Calculated properties

DFT-PBEsol run on YbCdGe [P31m], neutral Cd-on-Ge antisite (next to 6 Cd and 3 Yb), 27-atom cell finished: mean outward displacement of first-shell atoms from the defect site = 0.011 Å, largest displacement of a host atom = 0.092 Å
DFT-PBEsol run on Y3In3ZrTe8 [R-3m], neutral zirconium antisite on the indium site, simulation box of 30 atoms (remark: doubtful: the moment doesn't fit the electron count, so bands are partly filled on this k-mesh) finished: total spin moment per cell = 0.710 Bohr magnetons, maximum local spin moment = 0.412 Bohr magnetons
r2SCAN+rVV10+SOC run on CaScBi2 [R-3m], tin dopant on a bismuth site, 1-in-14 replacement (remark: doubtful: it includes the strain energy of another functional's geometry) finished: substitution energy = 0.95 eV
r2SCAN+SOC run on AgAl5 [P3m1], neutral boron interstitial, Al-rich limit, 48-atom supercell (remark: doubtful: it includes the strain energy of another functional's geometry) finished: ΔE_f = 1.05 eV
DFT-HSE06 run on YAl6 [P4/nbm], Sr substituting for Y, 1 in 4 finished: N(E) within ~0.4 eV of E_F = 0.232 states/eV per atom
r2SCAN+D4 run on In3Al4P6As [Cm], neutral vacancy on the phosphorus sublattice (site 1 of 6), 42 atoms per supercell, pure elements as reference (remark: doubtful) finished: ΔE_f = 3.66 eV
r2SCAN+rVV10 run on In5AlAs6 [P-1], neutral In-on-Al antisite, 48-atom cell finished: N(E) within ~0.4 eV of E_F = 0.462 states/eV per atom
DFT (LDA) run on CoNiInSb [P21] finished: N(E) within ~0.2 eV of E_F = 0.614 states/eV per atom
DFT-r2SCAN run on Ta5Mo [P4/mmm], neutral carbon interstitial, simulation box of 24 atoms finished: largest displacement of a host atom = 0.363 Å
DFT-r2SCAN run on TaPd3 [P21/m] finished: N(E) within ~0.4 eV of E_F = 0.410 states/eV per atom
PBEsol+D3 run on famatinite-type Cu3AsSe4, bromine dopant on a selenium site, 1-in-16 replacement finished: N(E) within ~0.4 eV of E_F = 0.445 states/eV per atom
DFT-HSE06 run on CoPt2Al4 [R-3m], (0001) surface, 13.5 Å thick finished: N(E) within ~0.2 eV of E_F = 0.123 states/eV per atom
DFT-HSE06 run on NiRhF6 [R-3], (10-10) surface, 5.7 Å thick (remark: doubtful: this k-mesh is coarse for a metal) finished: ionization potential (IP) = 9.75 eV
DFT-PBEsol run on SrSc2In3 [P4/mmm], Cd substituting for In (14-fold site), 1 in 12 finished: N(E) within ~0.4 eV of E_F = 0.704 states/eV per atom
PET-OMat-S (machine-learned potential) run on MnFeSi2 [P21], (100) surface, 8.9 Å thick finished: surface energy γ = 2.13 J m⁻²
r2SCAN+D3(BJ) run on Zr2SnS6 [P-3m1], neutral Sn interstitial, 36-atom cell finished: largest displacement of a host atom = 0.508 Å
MACE-MPA-0 (machine-learned potential) run on Sr2NiO3Cl [P4/nmm], (100) surface, 3.8 Å thick finished: surface energy γ = 0.66 J m⁻²
DFT-r2SCAN run on WMoAl10 [P312], zinc dopant on an aluminum site (site 1 of 5), 1-in-30 replacement finished: substitution energy = 0.58 eV
DFT-HSE06 run on BaZnInGa2 [Imm2], (100) surface, 11.3 Å film (remark: doubtful) finished: N(E) within ~0.2 eV of E_F = 0.363 states/eV per atom
CAM-B3LYP run on YSc6InN8 [P4/mmm], neutral vacancy on the scandium sublattice (site 2 of 3), simulation box of 32 atoms (remark: doubtful: the moment doesn't fit the electron count, so bands are partly filled on this k-mesh) finished: calculated width of the largest electronic gap close to E_F = 1.249 eV, calculated HOMO-LUMO gap = 0.000 eV, total spin moment per cell = 0.750 Bohr magnetons, maximum local spin moment = 0.186 Bohr magnetons
vdW-DF3-opt2 run on Nb6CN2 [P-31m], (10-10) surface, 13.8 Å thick finished: workfunction = 3.92 eV
DFT-PBEsol run on Pd2Au3AgIn3 [P-62m], neutral silver antisite on the indium site, simulation box of 27 atoms finished: N(E) within ~0.4 eV of E_F = 0.344 states/eV per atom
PBEsol+DMFT run on Mg2MnPd3 [P-3m1], neutral magnesium antisite on the manganese site, simulation box of 36 atoms (remark: not the ground state) finished: largest screened d-shell local moment in the paramagnetic phase = 3.809 Bohr magnetons, largest instantaneous d-shell magnetic moment = 3.885 Bohr magnetons
DFT-r2SCAN run on InGaPSb [P3m1], tellurium dopant on an antimony site, 1-in-9 replacement finished: calculated width of the largest electronic gap close to E_F = 0.341 eV, calculated HOMO-LUMO gap = 0.000 eV
MS0 run on AgAlO2, (100)-cut slab, ca. 11 Å thick finished: electron affinity χ = 4.62 eV
DFT-r2SCAN run on Cd3HgZn3Te7 [Cm], manganese dopant on a zinc site (site 2 of 3), 1-in-9 replacement finished: a-axis lattice constant = 14.97 Å, lattice parameter b = 4.502 Å, c-axis length = 13.53 Å, average nearest-neighbor distance at the 4-coordinate dopant site = 2.736 Å, atomic volume change ΔΩ/Ω_0 = 0.502 %
DFT-PBEsol run on Ta2RuN3 [P-62m] finished: formation energy per atom = -0.86 eV per atom
DFT-r2SCAN run on Y2NiGa [P4/mmm] finished: cell volume per atom = 21.0 Å3/atom
PET-MAD-S 1.6 (machine-learned potential) run on TiWMoAl9 [Fmm2], neutral Al vacancy (next to 8 Al, 1 Mo, 1 Ti and 2 W), 36-atom cell, from the pure elements finished: ΔE_f = 1.46 eV
DFT-PBEsol run on CrPtPdNi [F222], neutral vacancy on the nickel sublattice, 32 atoms per supercell, pure elements as reference finished: ΔE_f = 1.28 eV
r2SCAN+D3(BJ)-ATM run on TiMoSe4 [Cm], sheet, 3 layers finished: workfunction = 5.84 eV
rev-vdW-DF2 run on ZrSe2 [P63mc], ultrathin sheet, 3-layer-thick film (remark: doubtful: the gap is so narrow that the bands may be inverted) finished: effective mass of electrons = 0.35 m0